DFT results

[DFT (PBEsol)] Ce1 Cu2 Ge2 (100) (space group I4/mmm), 8.2 Å thick film: mean nearest-neighbour distance = 2.527 Å, slab thickness between the outermost nuclei = 6.479 Å, shortest interatomic contact = 2.370 Å
[LAK] KH (space group Fm-3m), (110) surface, 15.9 Å film: electron affinity = 0.60 eV
[WC] HfZrO4 (space group Cmmm), (010) surface, 6.9 Å film (remark: doubtful: it includes the strain energy of another functional's geometry): E_surf = 0.91 J m-2
[WC] Cd2 Mg1 S3 (100) (space group Pmn2_1), 8.2 Å thick film: ionisation energy = 6.19 eV
[DFT (PBE)] Ti2CSn MAX phase (space group P63/mmc), neutral Sn vacancy, 32-atom cell: density of states within about 0.4 eV of the Fermi energy = 0.560 states/eV per atom
[WC] Cu4 Pt1 (space group R-3m), neutral Pt vacancy defect, 35-site supercell: density of states within about 0.4 eV of the Fermi energy = 0.347 states/eV per atom
[DFT (PBEsol)] Cd4S3O (space group Pm-3m): V/N = 18.1 Å3/atom
[HSE06@PBE] N2 Na1 Ta1 (11-20) (space group R-3m), 4.7 Å thick film: ionisation energy = 4.32 eV
[DFT (PBE)] Ba1 O6 Pb1 Sn1 Ti1 (space group Imm2): K0 = 56 GPa
[WC] cesium oxide (space group R-3m), neutral Cs vacancy defect, oxygen-rich, 36 atoms/cell (remark: doubtful: it includes the strain energy of another functional's geometry): ΔEf = 0.51 eV
[DFT (PBE)] ordered PtGe0.5Si0.5 (010) (space group Pmc2_1), 6.0 Å thick film (remark: doubtful): density of states within about 0.2 eV of the Fermi energy = 0.533 states/eV per atom
[r2SCAN meta-GGA] Ag1 Ta2 (space group Cmmm), neutral Ta vacancy defect (14-fold site), 36-site supercell: average outward relaxation of the first-neighbor shell around the defect = -0.053 Å, greatest distance moved by any host atom = 0.270 Å
[DFT (PBEsol)] As2 Ga1 In2 P1 (space group Cm) (remark: doubtful: the gap is so narrow that the bands may be crossed or inverted): calculated Eg^dir = 0.109 eV
[r2SCAN meta-GGA] HfGeO4 (space group Cmmm): hole effective mass (harmonic mean over directions) = 1.710 m_0, polycrystalline shear modulus in the Voigt-Reuss-Hill approximation = 123.2 GPa, isotropic Young's modulus in the Voigt–Reuss–Hill (VRH) scheme = 315.2 GPa, ν_VRH = 0.279, vL (polycrystal) = 7.106 km/s
[rev-vdW-DF2] ZrTaTe4 (space group P-3m1), Sb substituting for Ta, 1 in 4: density of states within about 0.4 eV of the Fermi energy = 0.399 states/eV per atom
[MACE-MPA-0 (machine-learned potential)] ordered GeS0.5Te0.5 (space group Cm), neutral Ge-on-Te antisite defect, in-plane biaxial strain of -2%, (100) orientation (parent hexagonal {0001}), 36-atom simulation cell, elemental phases as reference (remark: doubtful: it relaxed to a cell whose proportions differ from the given one's by over 8%): ΔEf = 0.87 eV